zinc-blende GaSb (F-43m), interstitial Cr by DD-RSH-CAM (remark: this charge state isn't settled) => shortest Cr–Ga bond length, q = +1 2.74 angstrom
clean W(110) surface, surface W atom (bonded to 10 W, and to S of the adsorbate; 0.1 Å above the adsorbate-free surface's top heavy atom; one of 2 alike) beside intact adsorbed HexSH, coverage 0.88 per nm² by r2SCAN ΔSCF on r2SCAN+rVV10 geometries (remark: its lab check passed, but had no case like this; at best metastable, as a reacted form is lower) => W 4f7/2 BE (vs. EF, one-point calibration to experiment) 31.19 eV, EB(W 4f7/2) − EB(substrate W 4f7/2) -0.20 eV, W 4f7/2 initial-state shift vs. the substrate line -0.05 eV, W 4f7/2 final-state shift vs. the substrate line -0.15 eV
low-density amorphous InGaZnO4 (5.24 g/cm³), O atom (bonded to 2 In and 2 Zn; 3.41 Å from the defect) at an O vacancy (charge +2; the missing O was bonded to 2 In, 1 Ga and 1 Zn; nearest metals Zn at 1.9 Å, Ga at 2.0 Å, In at 2.3 Å, In at 3.1 Å and In at 3.6 Å) by HSE06 on r2SCAN geometries (remark: such values missed their lab check; a learned potential made the glass; includes a lasting rearrangement of the glass) => oxygen-17 quadrupolar coupling C_Q -1.77 MHz
Si–H oxidation reaction of SiH3-H with the HO2⁻ ion in aqueous solution, 3 further explicit waters, etchant at 1 mol/L, multistep oxidation by ωB97M-V/SMD//B3LYP-D4 (remark: this method missed its lab check) => Eel(reactant complex) − Eel(separated reactants) -12.9 kJ/mol, Eel(TS1, Si-O formation) − Eel(separated reactants) -11.0 kJ/mol, adduct-intermediate electronic energy measured from the reactants at infinite separation -27.7 kJ/mol, electronic energy of the second transition state relative to the separated reactants (H-O forms, Si-H breaks, O-O breaks and H transfer) 38.7 kJ/mol, electronic energy of the product complex relative to the isolated reactants -476.0 kJ/mol
SiO2 (amorphous, surface OH: 4.1 nm⁻²), band of the antisymmetric C-H stretch of CH3 bonded to N (the lower in wavenumber of 2 such; 4 modes per cell) at the reacting site before the step O-H* + O-Hf(C5H5)(NMe2)2* → (O)2Hf(C5H5)(NMe2)* + HNMe2 (earlier: HfCp(NMe2)3 binds at O-H and loses NMe2 as HNMe2), 1.5 nm² cell by GGA-PBEsol (remark: one small patch, and a learned potential made the glass) => average length of the stretching bonds 1.110 angstrom
polar orthorhombic ZrO2 (space group Pca2_1) with 12.5% of the cations replaced by Gd and 6.25% of the anions replaced by F, stress-free, one quasi-random Zr28Gd4O60F4 cell by GGA-PBEsol (remark: not checked against measurements) => a 5.293 angstrom, unit-cell dimension along the b axis 5.100 angstrom, cell length c 5.137 angstrom
polar orthorhombic (Pca21) HfO2, (111) film at -3% biaxial strain, uniform polarization reversal through the tetragonal structure by r²SCAN (remark: not checked against measurements; the tetragonal structure is distorted) => transition-state energy for polarization switching, relative to the initial polar state 40.6 meV per formula unit, c-axis spontaneous polarization, half the polarization change on switching 57.7 μC/cm2
NiSi2 (Fm-3m), off-center H on the Si site by RPBE + defect scattering theory (remark: not checked against measurements; the real crystal may never be dilute in its defects) => specific residual resistivity (dilute limit) 9.74 μΩ cm per at.%
C (Fd-3m), substitutional As dopant, charge 0, spin 1/2, about C3v symmetry, nucleus: C with 4 C at 1.54 to 1.56 Å, 2.96 Å from the atom with the most spin, mean of 3 alike by PBEsol on HSE06 geometries (remark: the cell is far too small for this state) => ¹³C isotropic hyperfine parameter a_iso 39.6 MHz, dipolar ¹³C hyperfine coupling constant T (A∥ = a_iso + 2T) 0.72 MHz, net spin within the atom's Voronoi cell 0.012 electrons
reaction Y(SiH3)Cl2(g) → YCl2(g) + SiH3(g) by r2SCAN-D4//ωB97X-D3(BJ) (remark: not checked against measurements) => bond dissociation energy at 0 K 2.30 eV
bare Mo(110), reaction MoOCl4 → MoOCl3* + Cl* at a full inhibitor layer of pyridine (bound by pyridine → C5H4N* + ½ H2; 4.6 per nm²), less one molecule per cell,, 1.54 nm² cell, gas at 10 Pa by transition-state theory on r2SCAN+rVV10 (remark: not checked against measurements; from a constrained structure, not a true saddle; the inhibitors move aside, over an unknown barrier; with estimated vibrations) => log10(k_rev/s⁻¹) at 400 °C 11.9, log10 of the reactive sticking coefficient at 400 °C 0.0
Al2O3 (amorphous, 7.2 OH/nm²) with the adsorbate from Ru(dmbd)(CO)3 → Ru(dmbd)(CO)2* + CO, reaction Ru(dmbd)(CO)2* + H2 → Ru(dmbd)(CO)2(H2) (which leaves the surface), 1.11 nm² cell, gas at 10 Pa by transition-state theory on r2SCAN+rVV10 (remark: not checked against measurements; one patch of a glass that a learned potential made; the slab has a lower form) => Arrhenius activation energy of the reaction from the adsorbed state at 250 °C 0.75 eV, log10 of the frequency factor for reaction of the adsorbed molecule in s⁻¹ at 250 °C 11.9, log k (base 10, k in s⁻¹) for the surface reaction from the adsorbed state at 250 °C 4.6, log10(k_rev/s⁻¹) at 250 °C 9.0, Arrhenius activation energy for desorption of the gaseous product at 250 °C 0.69 eV, log10 of the pre-exponential factor for product desorption in s⁻¹ at 250 °C 18.0
Ru(0001), with a quarter layer of O in hcp hollows (2×2), C atom (bonded to 4 C) of intact adsorbed tBuCOOH, coverage 0.99 per nm² by PBEsol ΔSCF on r2SCAN+rVV10 geometries (remark: not checked against measurements; the hole is probably overscreened in this small cell) => core-level C 1s binding-energy shift (relative to C bonded to 4 C in gaseous tBuCOOH, after adding the adsorbate-free surface's work function) -0.48 eV
amorphous In-Ga-Zn-O (In:Ga:Zn = 2:1:1), O atom (neighbours Zn at 1.97 Å (which has 5 O), In at 2.10 Å (5 O), In at 2.21 Å (5 O), In at 2.48 Å (5 O)), defect-free, quenched sample 4, 1 eV broadening, energy scale calibrated to ZnO's measured peak by r2SCAN with a full core hole (remark: not checked against measurements; a learned potential made the glass) => O K-edge absorption intensity at the top of peak 1 of 4 (as a cross section) 0.93 Mb, peak absorption cross section at the oxygen K edge (2nd peak out of 4) 0.87 Mb, oxygen K-edge X-ray absorption cross section at peak 3 of 4 0.52 Mb, σ_peak (O K-edge, peak 4 of 4) 0.58 Mb
3-layer stack of MoSi2N4 in AbBcBbA CaAbAaC AcCbCcA stacking, sites lettered from the bottom, anions in capitals by HSE06-D3(BJ) on r2SCAN+rVV10 geometries (remark: not checked against measurements) => electrostatic potential step Δφ across the slab (vacuum above minus below) -125.8 mV, out-of-plane dipole moment per unit area P_2D (positive upward) -1.114 pC/m
atomic H adsorbed on Ir(111), with a quarter layer of O in fcc hollows (2×2), coverage 0.98 per nm² by r2SCAN+rVV10 => total Bader charge summed over the adsorbate atoms, net of nuclear charge -0.06 e, Φ(with adsorbate) − Φ(without adsorbate) 0.04 eV, size of the Hirshfeld-partitioned spin moment on the adsorbed species 0.00 μ_B
cluster of 2 Mg atoms on a WSe2 monolayer, unreacted with the surface by HSE06+D3(BJ)//r2SCAN+rVV10 (remark: the same calculation in r2SCAN+rVV10 missed its lab check; the heaped form may be barely stable, or a saddle) => energy of the heaped or upright form less the flat-lying form 0.38 eV
gaseous SnMe3(NEt2), name: (diethylamido)trimethyltin by PBE0-D3(BJ)//ωB97X-D3(BJ) (remark: not checked against measurements) => vertical ionization energy 7.24 eV, IE_ad 6.71 eV
perovskite SrTiO3 with 2 Nb for Ti and 1 Sr vacancy in 8 formula units, lowest arrangement found, stress-free, space group P2, pseudocubic axes a ≤ b ≤ c by LDA (remark: not checked against measurements; the cell is polar, so this may be a frozen ferroelectric's response; omits the quantum motion that keeps real SrTiO3 non-polar; includes local shifts around the defects) => polarization P from ionic displacements and formal charges 10.1 μC/cm2
IrAl(110) slab with Al/Ir termination and an OH adsorbate layer, 1.02 nm² cell by rev-vdW-DF2 (remark: not checked against measurements; the surface itself rearranges) => mean formation energy per adsorbate at 11.7 per nm², against H2O(g) and H2(g) -0.66 eV, mean formation energy per adsorbate at 13.7 per nm², against H2O(g) and H2(g) -0.63 eV, mean formation energy per adsorbate at 15.6 per nm², against H2O(g) and H2(g) -0.57 eV
gaseous CH3C(CH2)NC(CH3)NCCH2 by PBE0-D3(BJ) => molecular dipole 1.30 D, E(HOMO) -6.44 eV, theoretical HOMO/LUMO gap, ΔE(H-L) 5.92 eV, zero-point energy 406.8 kJ/mol, absolute entropy at 298 K and standard pressure 415 J/(mol K)
Ti(N(CH3)2)(NH3)Cp adsorbed on N/Ti-terminated TiN(100) by rev-vdW-DF2 (remark: this method missed its lab check) => formation energy referenced to solid Ti and gas-phase CH4, NH3 and H2 4.46 eV
acac transfer from adsorbed Al(acac)I2 to the Al/Co-terminated CoAl(110) surface to leave adsorbed AlI2, acac: acetylacetonate by rev-vdW-DF2 (remark: this method puts whole depositions too far uphill; an adsorbate has partly split; a bond is so stretched that an adsorbate may be little more than its pieces) => reaction energy with each species adsorbed separately 0.84 eV
O3 adsorbed on a free monolayer of MoS2, with one top S in 16 missing, coverage 0.72 per nm², reacted: split into O (on Mo) and O2 (unbound), 1 O-O bond opened by HSE06-D3//r2SCAN+rVV10 (remark: not checked against measurements; other products may be lower) => reactive adsorption energy from the gas (negative if exothermic) -6.29 eV
wurtzite GaN, substitutional Na impurity at the Ga site, charge +1, spin 3/2, about C3v symmetry, nucleus: Ga with 4 N at 1.94 to 1.95 Å, 3.45 Å from the atom with the most spin, mean of 3 alike by PBEsol on HSE06 geometries (remark: the sign means little, as η is near 1) => ⁶⁹Ga nuclear quadrupole coupling eQV_zz/h 2.04 MHz
amorphous In-Ga-Zn-O (In:Ga:Zn = 2:1:3), H atom (neighbours Ga at 1.58 Å (which has 3 O), Ga at 1.97 Å (5 O); nearest O at 2.42 and 2.56 Å) at interstitial H (charge -1; as H on metal; nearest metals Ga at 1.6 Å, Ga at 2.0 Å, Zn at 2.6 Å, Zn at 3.1 Å and In at 3.3 Å) by r²SCAN (remark: such values missed their lab check, which had only other elements; a learned potential made the glass; usually not the lowest form at this charge) => electric quadrupole coupling constant C_Q of the ²H nucleus 0.091 MHz, quadrupolar asymmetry 0.04
clean Cu(111) surface, reaction C11H19O2* + H2O → Hthd + OH* at a full inhibitor layer of 2,2,6,6-tetramethyl-3,5-heptanedione (enol) (bound by Hthd → C11H19O2* + ½ H2; 1.3 per nm²), 1.48 nm² cell, gas at 10 Pa by transition-state theory on r2SCAN+rVV10 (remark: this method missed its lab check on layers' densities and losses) => Arrhenius activation energy for desorption of the gaseous product at 250 °C 0.93 eV, log10 of the pre-exponential factor for product desorption in s⁻¹ at 250 °C 18.0, log10 of the rate coefficient for desorption of the gaseous product in s⁻¹ at 250 °C 9.1, log10 of the reactive sticking coefficient at 250 °C -5.5
zincblende InAs, substitutional Si impurity at the In site, charge +1 by r²SCAN (remark: the host's gap nearly or wholly closes in this functional) => Si–As bond-stretching force constant (4 nearest As neighbours) 5.2 eV/Å²
HfO2 (monoclinic, (001) orientation) on SiO2 (amorphous), O atom (bonded to 1 H at 0.97 Å and 2 Hf at 2.12 to 2.15 Å; bonded to the added H; 0.6 Å into the monoclinic HfO2 from the interface) at an O vacancy with added 2 H (charge +2; 0.9 Å into the monoclinic HfO2 from the interface) in a stack by HSE06 ΔSCF (remark: atoms' shifts narrowly missed their lab check; one small model of the interface) => O 1s binding energy shift with respect to the same atom without the defect 3.13 eV
gas-phase electron-impact dissociative ionization MoSCl3 + e⁻ → S⁺ + MoCl3 + 2e⁻ by B2GP-PLYP-D3(BJ)//ωB97X-D3(BJ) (remark: not checked against measurements) => thermochemical threshold Eth(0 K) 14.68 eV
ordinary bond between two Si atoms near the SiO2/Si(001) boundary in model 3, 1.5 Å into the Si from interface 1, at a site bonded to 1 O + 3 Si by HSE06 (remark: one site in one model) => total spin magnetic moment (q = 0) 0.00 μ_B, shortest distance between Si atoms on opposite sides of the vacancy, charge state 0 2.31 angstrom
zincblende GeSi (F-43m), substitutional vanadium impurity at the Ge site, ordered model, charge -1, 2 unpaired electrons, no free-carrier scattering, 1e20 defects/cm³ by HSE06 (partly with r2SCAN force constants) + T-matrix and Boltzmann transport (remark: the same calculation in r2SCAN missed its lab check on dopants that give free carriers; leaves out scattering by the defect's spin or reorientation; from a small supercell, whose images affect the defect strongly; the real, disordered material conducts heat much less well) => average phonon-defect scattering rate at 0.5 THz due to the mass difference only 0.00084 ns⁻¹, average phonon-defect scattering rate at 1 THz due to the mass difference only 0.014 ns⁻¹, average phonon-defect scattering rate at 1.5 THz due to the mass difference only 0.078 ns⁻¹, average phonon-defect scattering rate at 2 THz due to the mass difference only 0.31 ns⁻¹, average phonon-defect scattering rate at 3 THz due to the mass difference only 3.9 ns⁻¹, average phonon-defect scattering rate at 4 THz due to the mass difference only 11 ns⁻¹